Simulation summary

According to HISS, a single N-for-O substitution in a low-density model of amorphous InGaZnO4 at 4.75 g/cm³ (on O site, pre-defect bond distances to Ga/Zn/In = 1.83/2.00/2.06 Å) (remark: a learned potential made the glass; not checked against measurements, and a related check on crystals missed; one site in one model) has a reaction energy E_r for occupying the vacant O site from ½N2 (charge state going from 0 to -1, electron chemical potential at the CBM, negative if downhill) of -0.37 eV and a reaction energy E_r for occupying the vacant O site from ½N2 (charge state going from +2 to -1, electron chemical potential at the CBM, negative if downhill) of -1.63 eV.